First-principles data

Sc2TlC (P63/mmc); PBEsol; resistivity at 300 K of a square wire 8 nm wide 28.5 μΩ cm